First-principles data

Rh4Cu3Ge (I4/mmm) by r2SCAN meta-GGA → nearest-neighbour Rh–Cu distance 2.54 Å, nearest-neighbour Rh–Ge distance 2.54 Å
Ag2AsO4 (Fddd) by r2SCAN meta-GGA → nearest-neighbour As–O distance 1.70 Å, nearest-neighbour Ag–O distance 2.20 Å
intermetallic Sr3Au4Zn7 (C2/m) by r2SCAN meta-GGA → shortest Zn–Zn distance 2.50 Å, nearest-neighbour Au–Zn distance 2.64 Å, nearest-neighbour Sr–Zn distance 3.12 Å, nearest-neighbour Sr–Au distance 3.18 Å
KGaF4 (Pnma) by r2SCAN meta-GGA → nearest-neighbour Ga–F distance 1.83 Å, nearest-neighbour K–F distance 2.62 Å
Sr3NbAs3O (Pnma) by r2SCAN+rVV10 → nearest-neighbour Nb–O distance 1.88 Å, nearest-neighbour Nb–As distance 2.44 Å, nearest-neighbour Sr–O distance 2.50 Å
YRuGe2 (yttrium ruthenium germanide) (Immm) by r2SCAN meta-GGA → nearest-neighbour Ru–Ge distance 2.43 Å, nearest-neighbour Y–Ge distance 2.93 Å, nearest-neighbour Y–Ru distance 3.11 Å
EuAu2Ge2 (europium gold germanide) (I4/mmm) by r2SCAN meta-GGA → shortest Ge–Ge distance 2.46 Å, nearest-neighbour Au–Ge distance 2.62 Å, nearest-neighbour Eu–Ge distance 3.40 Å
V2O3F (Amm2) by r2SCAN+U → nearest-neighbour V–O distance 1.73 Å, nearest-neighbour V–F distance 1.98 Å